First-principles data

Compound; Symmetry; System; Theory; Remark; Result
Mn2S3Zn; C2/c; -; GGA-PBEsol; not the ground state; ΔEf -0.5 eV/atom
LaZrNO2; Pmma; at 5 GPa; r²SCAN; -; electron effective mass 0.54 m_0